6.25 cat% Sr-doped polar orthorhombic HfO<sub>2</sub> (Pca21) with charge-compensating vacancies on 3.12% of the oxygen sites and dopants sequentially filling neighboring cation layers perpendicular to the c axis, mechanically free Hf<sub>30</sub>Sr<sub>2</sub>O<sub>62</sub> cell, single-domain switching, spacer layers turning polar and polar layers nonpolar
functional: r2SCAN+rVV10
remark: this method missed its lab check; real films switch at far lower fields
forward intrinsic coercive field (maximum-slope estimate from the switching path): 11.6 MV/cm
intrinsic coercive field from the maximum slope of the switching path, backward: 10.1 MV/cm

Al(C2H5)(MeCp) adsorbed on Al-terminated D023-ZrAl3(110)
functional: RPBE//rev-vdW-DF2
remark: the same calculation in rev-vdW-DF2 missed its lab check; some starts fell apart, so it may be short-lived
E<sub>form</sub> (ref. Al(s), CH<sub>4</sub>(g), H<sub>2</sub>(g)): 8.57 eV

α-cristobalite SiO2(101) with 4.9 single silanols per nm², band of the antisymmetric N-C stretch of CH3 bonded to N (mixed with the rock of CH3 bonded to N; the lower in wavenumber of 2 such; one mode per cell) at the reacting site after the step O-H* + HfCp(NMe2)3 → O-Hf(NMe2)3* + CpH, 1.6 nm² cell
functional: r2SCAN+rVV10
remark: the product may have lower forms
average interatomic distance in the bonds that stretch: 1.467 angstrom
Cartesian interatomic force constant along the bond: 18.5 eV/Å²
participation of the named motion in the band: 51 %

adsorbed W monomer on Ag(111) stretched biaxially by 3%
functional: transition-state theory on r2SCAN+rVV10
remark: not checked against measurements; only a scale, as the barrier is under 3 kT
per-path rate constant for hopping in the lowest-barrier direction at 25 °C: 3.6e+11 s⁻¹
per-path rate constant for hopping in the lowest-barrier direction at 100 °C: 4.5e+11 s⁻¹
per-path rate constant for hopping in the lowest-barrier direction at 250 °C: 5.8e+11 s⁻¹
per-path rate constant for hopping in the lowest-barrier direction at 400 °C: 6.7e+11 s⁻¹

clean Ta(110), band of the bend of CH bonded to two C and Ru (the 2nd highest in wavenumber of 6 such; one mode per cell) at the reacting site after the step RuCp2 → Ru(C5H5)* + C5H5*, lateral cell size 1.2 nm²
functional: r2SCAN+rVV10
remark: such values missed their lab check in r2SCAN+rVV10; the product may have lower forms
vibrational frequency in the harmonic approximation: 1277 cm⁻¹
harmonic frequency with H replaced by D: 1001 cm⁻¹

Ni(acac)2 + SiH<sub>2</sub>I<sub>2</sub> → Ni(acac)I + SiH<sub>2</sub>IOC(CH<sub>3</sub>)(CHC(CH<sub>3</sub>)(O)) (gas phase), acac: acetylacetonate
functional: ωB97X-D3(BJ)
remark: a ground state's spin is unsure
R_Ni–O (reacting bond in reactant 1): 1.93 angstrom
Mayer bond order (MBO) of the reactive Ni–O bond in the first reactant: 1.03
Ni partial charge in the first reactant (Hirshfeld scheme): 0.42 e

O vacancy with 2 F atoms added near the interface between orthorhombic Hf<sub>0.5</sub>Zr<sub>0.5</sub>O<sub>2</sub>(100) and amorphous SiO<sub>2</sub>, 5.7 Å from interface 1 on the amorphous SiO<sub>2</sub> side
functional: HISS
remark: one site in one model; shallow levels aren't counted
stable charge across the gap of orthorhombic Hf0.5Zr0.5O2: 0.00 e

SrTiO<sub>3</sub> with an amorphous structure, reaction Sr-O + NH3 → Sr-NH2 + H-O of one molecule with one Sr-O bond, at one 2.79 Å bond picked as typical, with the attacked Sr bonded to 8 O, and the leaving O to 3 Ti and 2 Sr at angles of 75°, 83°, 88° and 161° to the bond, with the molecule beside it, before it reacts
functional: r2SCAN+rVV10
remark: a learned potential made the glass; other bonds change too
net charge on the attacked Sr by Bader partitioning: 1.61 e
Bader charge of the leaving oxygen: -1.31 e
Bader charge on the N atom of the molecule: -1.44 e
net atomic charge of the transferred H from Bader analysis: 0.41 e